Computed values

Crystal & Symmetry & System & Functional & Remark & Result \\
\hline
Ru2Al3 & I4/mmm & vanadium diffusing by the vacancy mechanism, on the Al sublattice, in a pair with one Al vacancy & RPBE on r2SCAN geometries & not checked against measurements; activation energies built on it missed their lab check & migration energy in the (001) plane 1.07 eV; upper bound on the migration barrier for three-dimensional diffusion 3.36 eV; E_saddle,max (solute hops) − E_min (solute–vacancy pair) 1.07 eV \\
Ni2Al3 & P-3m1 & Sn diffusing by the vacancy mechanism, starting from an Sn_Ni–V_Ni pair, whose minimum-energy arrangement puts Sn on the Al sublattice & PBEsol on r2SCAN geometries & not checked against measurements; an upper bound; activation energies built on it missed their lab check & migration energy in the (001) plane 2.60 eV; upper bound on the migration barrier for three-dimensional diffusion 2.86 eV; E_saddle,max (solute hops) − E_min (solute–vacancy pair) 1.97 eV \\
ZrC & Fm-3m & Co diffusing by the vacancy mechanism, on the C sublattice, in a pair with one C vacancy & PBEsol on r2SCAN geometries & not checked against measurements; activation energies built on it missed their lab check & activation energy for migration in three dimensions 1.97 eV; E_saddle,max (solute hops) − E_min (solute–vacancy pair) 0.44 eV \\
zinc-blende GaP & F-43m & In migration by the interstitial mechanism, path: the lowest for long-range travel, charge +1 & PBEsol & not checked against measurements & migration barrier 1.12 eV \\
diffusion of the interstitial N along the coincidence interface of C54 TiSi2(001) with Ta-terminated WC-type TaN(0001) & - & 4.2° twist, 7:19 matching of 2D unit cells, -1.2% and -1.8% strain on the TaN side, axes a, b, c in order of increasing length & PBEsol & the same calculation in r2SCAN missed its lab check; an idealized interface; not relaxed in its magnetic state & migration barrier along [110] 2.20 eV; Em (in-plane, ⊥ [110]) 2.20 eV; migration barrier along the easiest direction, referenced to bulk 1.39 eV; migration barrier in the easiest direction minus the bulk's, plus the segregation energy -1.00 eV \\
Ta & Im-3m & Hf diffusing by the vacancy mechanism, on the Ta sublattice, in a pair with one Ta vacancy & optB86b-vdW on r2SCAN geometries & not checked against measurements & activation energy for migration in three dimensions 0.81 eV; E_saddle,max (solute hops) − E_min (solute–vacancy pair) 0.51 eV; Eb(solute–vacancy), with Eb > 0 for attraction 0.40 eV \\
diffusion of the pair of substitutional Al and a vacancy on Si sites along the (211) twin boundary in C11b WSi2 & - & - & RPBE & not checked against measurements & migration barrier along [1-20] 1.54 eV; migration barrier along [21-5] 1.54 eV; migration barrier along the easiest direction, referenced to bulk 0.93 eV \\
Au & Fm-3m & Sb diffusing by the vacancy mechanism, on the Au sublattice, in a pair with one Au vacancy & r2SCAN & not checked against measurements & activation energy for migration in three dimensions 0.54 eV; E_saddle,max (solute hops) − E_min (solute–vacancy pair) 0.44 eV; Eb(solute–vacancy), with Eb > 0 for attraction 0.21 eV \\
TiSi2 & Cmcm & Ni diffusing by the vacancy mechanism, substituting for Ti, with an Ti vacancy partner, cell setting a < c < b & optB86b-vdW on r2SCAN geometries & not checked against measurements; activation energies built on it missed their lab check & migration energy along [100] 3.61 eV; upper-bound migration barrier for diffusion in the (010) plane 4.03 eV; upper bound on the migration barrier for three-dimensional diffusion 5.69 eV; E_saddle,max (solute hops) − E_min (solute–vacancy pair) 3.65 eV \\
ferroelectric orthorhombic HfO2 & - & interstitial Cr diffusion, path: the lowest for long-range travel along one line, charge 0 & r2SCAN & a change of spin could lower the barrier; not checked against measurements & migration barrier 2.31 eV; migration volume ΔVm = ∂Em/∂P 5.7 Å3 \\
Ti2CN & I41/amd & Au migration by the interstitial mechanism, an ordered alloy & optB86b-vdW on r2SCAN geometries & not checked against measurements & migration energy along [100] 2.44 eV; activation energy for migration in three dimensions 2.52 eV; highest saddle-point energy along the Au diffusion path relative to bulk Au 12.54 eV; relative energy of the true interstitial configuration, referenced to the most stable configuration with the atom on a host site 1.91 eV; activation energy for migration as a true interstitial, with no stop on a host atom's site 0.61 eV \\
WC & P-6m2 & Ta diffusing by the vacancy mechanism, on the W sublattice, in a pair with one W vacancy & RPBE on r2SCAN geometries & not checked against measurements; activation energies built on it missed their lab check & migration energy in the (001) plane 3.85 eV; upper bound on the migration barrier for three-dimensional diffusion 3.93 eV; E_saddle,max (solute hops) − E_min (solute–vacancy pair) 3.08 eV \\
diffusion of the pair of substitutional Cu and a vacancy on Si sites along the (112)[1-10] symmetric tilt grain boundary in C11b MoSi2 & - & - & RPBE & not checked against measurements & migration barrier along [1-10] 1.40 eV; migration barrier along [11-1] 1.89 eV; migration barrier along the easiest direction, referenced to bulk 0.91 eV; migration barrier in the easiest direction minus the bulk's, plus the segregation energy -0.98 eV \\
Al & Fm-3m & Os diffusing by the vacancy mechanism, on the Al sublattice, in a pair with one Al vacancy & optB86b-vdW on r2SCAN geometries & not checked against measurements & activation energy for migration in three dimensions 1.96 eV; E_saddle,max (solute hops) − E_min (solute–vacancy pair) 1.96 eV; Eb(solute–vacancy), with Eb > 0 for attraction -0.05 eV \\
theta-Al2O3 & C2/m & S migration by the vacancy mechanism, path: the lowest for long-range travel along one line, on O's site, paired with a vacancy of O, charge 0 & DD-r2SCAN & not checked against measurements & migration barrier 4.38 eV; migration volume ΔVm = ∂Em/∂P 5.5 Å3; biaxial strain sensitivity of the activation energy for migration, (001) plane, tension positive -191 meV/%; change in migration barrier per unit tensile strain, uniaxial stress along [100] -36 meV/% \\
diffusion of the pair of substitutional S and a vacancy on Al sites along the Σ3 (112)[1-10] symmetric tilt grain boundary in L12 Al3Sc & - & - & RPBE & not checked against measurements & migration barrier along [1-10] 1.33 eV; migration barrier along [11-1] 1.62 eV; migration barrier along the easiest direction, referenced to bulk 0.10 eV; migration barrier in the easiest direction minus the bulk's, plus the segregation energy -1.39 eV \\
Ta4N5 & I4/m & interstitial Mg diffusion & optB86b-vdW on r2SCAN geometries & not checked against measurements; a lower path may be missing & migration energy along [001] 4.69 eV; upper bound on the migration barrier for three-dimensional diffusion 5.32 eV; highest saddle-point energy along the Mg diffusion path relative to bulk Mg 4.18 eV \\
RuSi & Pm-3m & W migration by the vacancy mechanism, on Ru's site, paired with a vacancy of Ru & optB86b-vdW on r2SCAN geometries & not checked against measurements; activation energies built on it missed their lab check & activation energy for migration in three dimensions 3.45 eV; E_saddle,max (solute hops) − E_min (solute–vacancy pair) 3.45 eV \\
NbC & Fm-3m & Y diffusing by the vacancy mechanism, on the Nb sublattice, in a pair with one Nb vacancy & optB86b-vdW on r2SCAN geometries & not checked against measurements; activation energies built on it missed their lab check & activation energy for migration in three dimensions 5.00 eV; E_saddle,max (solute hops) − E_min (solute–vacancy pair) 4.34 eV \\